First-principles data

Crystal	Space group	Functional	Result
CaCoO2	Cmmm, orthorhombic	r²SCAN	calculated density 4.449 g/cm^3; average distance from each atom to its closest neighbor 2.076 Å; lattice parameter a 6.690 Å; b lattice parameter 9.178 Å; lattice parameter c 3.186 Å; average distance d_avg from Co to the 2 nearest atoms 1.994 Å
In2Ga6As6BiP	Pm, monoclinic	r²SCAN	calculated density 5.578 g/cm^3; average distance from each atom to its closest neighbor 2.479 Å; lattice parameter a 7.152 Å; b lattice parameter 4.111 Å; lattice parameter c 13.75 Å; interaxial angle β in the conventional cell 99.93 deg